1. MnP-type nickel monogermanide: GGA-PBEsol E_f -0.37 eV/atom
2. CdZn3S2Te2 (space group P3m1), (11-20) surface, 4.1 Å film: GGA-PBEsol electron affinity (EA) 3.26 eV
3. monoclinic Hg2Zn7CdS4Se6 (space group #8): r²SCAN hole conductivity effective mass (directional harmonic mean) 0.339 m_e, energy of mixing ΔE_mix (reference states: HgZn4S2Se3 and HgCd4S2Se3, both in space group R3m) 7.603 meV atom⁻¹
4. trigonal CrMo3C2N2 (space group #156): r²SCAN D(E) averaged from about 0.4 eV below to about 0.4 eV above EF 0.362 states/eV per atom
5. trigonal Hf-Pd-Ni-Al compound HfPdNiAl (space group #164): MACE-MPA-0 (machine-learned potential) (remark: without LO-TO splitting) highest optical phonon frequency at Γ 340 1/cm
6. Mg4La2PtPd (space group Amm2), (010) surface, 10.7 Å film: r²SCAN surface energy per unit area 1.03 J m⁻²
7. monoclinic Si7C (space group #6), Mg_Si (site 2 of 7), 1 out of 28: GGA-PBEsol ΔE_sub 0.83 eV
8. tetragonal Fe-Pt-Ni compound Fe4PtNi3 (space group #123): GGA-PBEsol D(E) averaged from about 0.4 eV below to about 0.4 eV above EF 0.845 states/eV per atom, spin polarization ratio near the Fermi energy -24.10 %, largest single-site spin moment (m_max) 2.685 μ_B
9. Sc-Co-Au compound Sc4Co2Au, slab model of the (0001) surface, ≈14-Å-thick layer with the outermost Sc substituted by Zr, indices in the ordered crystal's lattice basis: WC D(E) averaged from about 0.2 eV below to about 0.2 eV above EF 0.662 states/eV per atom
10. VH4O2Cl2 (space group C2/m), S substituting for Cl, 1 in 10: GGA-PBEsol (remark: not the ground state) total spin magnetic moment of the cell 14 μ_B, largest single-site spin moment (m_max) 2.261 μ_B
11. monoclinic InGaAl2O6 (indium gallium aluminum oxide) (space group #15), (100) surface, film thickness 8.0 Å: r²SCAN+D3(BJ)-ATM electron affinity (EA) 4.95 eV
12. rhombohedral Sn2Si7C(11-20) surface (space group #160), film thickness 3.8 Å: SOGGA (remark: doubtful: it includes the strain energy of another functional's geometry) surface energy per unit area 1.04 J m⁻²